HSE03 predicts that SrSnH6 (R-3) has a calculated energy band gap of 1.78 eV.

HISS gives a (110) slab of L10 RhV (t_film = 21.0 Å) a calculated energy band gap of 0.00 eV.

r²SCAN predicts that RaI4 (P-1) has a calculated energy band gap of 1.70 eV.

r²SCAN gives a sheet of CoTeI (Pmmn) (2 layers) a calculated energy band gap of 0.00 eV.

GGA-PBEsol predicts that a (110) slab of cubic AlFeCr₂ (F-43m) (t_film = 6.0 Å) (remark: doubtful) has a calculated energy band gap of 0.00 eV.

optB86b-vdW predicts that tetragonal PdFe₂Ti₃ (P4/mmm) has a calculated energy band gap of 0.00 eV.

HSE gives monoclinic Cd₂Ag₃CuSi₂S₄Te₄ (C2) a calculated energy band gap of 0.99 eV.

r²SCAN gives a film, in (100) orientation, of Al₃Sc₂Ge₂ (about 10 Å thick, orientation given in the ordered crystal's axes, with gallium in place of the outermost aluminum) a calculated energy band gap of 0.00 eV.

HSE gives the (10-10) surface of KCoCl3 (P63/mmc) (5.9 Å film) a calculated energy band gap of 4.15 eV.

GGA-PBEsol predicts that a (110) slab of tetragonal ZnNi₄ (I4/m) (t_film = 11.8 Å) has a calculated energy band gap of 0.00 eV.

rev-vdW-DF2 predicts that a (100) slab of tetragonal CuIr₂Ta (I4/mmm) (t_film = 7.9 Å) has a calculated energy band gap of 0.00 eV.

AM05 gives a (010) slab of orthorhombic Zr₅CN₄ (Immm) (t_film = 4.6 Å) a calculated energy band gap of 0.00 eV.